Calculations on the point defect Pb_Zn in indium gallium zinc oxide (ZnInGaO4) (R3m) (ordered model, charge +2, no free-carrier scattering, 1e20 defects/cm³) with HSE06 (partly with r2SCAN force constants) + T-matrix and Boltzmann transport (remark: the same calculation in r2SCAN missed its lab check on dopants that give free carriers; the defect's scattering is probably a little low; the real, disordered material conducts heat much less well) yield a mean phonon scattering rate at 0.5 THz due solely to defect-induced IFC changes of 0.017 ns⁻¹, a mean phonon scattering rate at 1 THz due solely to defect-induced IFC changes of 0.27 ns⁻¹, a mean phonon scattering rate at 1.5 THz due solely to defect-induced IFC changes of 1.9 ns⁻¹, a mean phonon scattering rate at 2 THz due solely to defect-induced IFC changes of 7.0 ns⁻¹, a mean phonon scattering rate at 3 THz due solely to defect-induced IFC changes of 50 ns⁻¹ and a mean phonon scattering rate at 4 THz due solely to defect-induced IFC changes of 32 ns⁻¹.

Calculations on Ti on Ga's site in zinc-blende GaAs (F-43m) (charge -1, 2 unpaired electrons, no free-carrier scattering, 1e20 defects/cm³) with HSE06 (partly with r2SCAN force constants) + T-matrix and Boltzmann transport (remark: the same calculation in r2SCAN missed its lab check on dopants that give free carriers; the defect's scattering is probably a little low; leaves out scattering by the defect's spin or reorientation; from a small supercell, whose images affect the defect strongly) yield a mean phonon scattering rate at 0.5 THz due solely to defect-induced IFC changes of 0.045 ns⁻¹, a mean phonon scattering rate at 1 THz due solely to defect-induced IFC changes of 0.89 ns⁻¹, a mean phonon scattering rate at 1.5 THz due solely to defect-induced IFC changes of 8.0 ns⁻¹, a mean phonon scattering rate at 2 THz due solely to defect-induced IFC changes of 59 ns⁻¹, a mean phonon scattering rate at 3 THz due solely to defect-induced IFC changes of 30 ns⁻¹ and a mean phonon scattering rate at 4 THz due solely to defect-induced IFC changes of 2.3 ns⁻¹.